crystal, space group, theory, remark, maximum zone-center phonon frequency (no LO-TO splitting) [1/cm]
Pb2LaNbO6, C2/m, MACE-MPA-0 (machine-learned potential), without LO-TO splitting, 696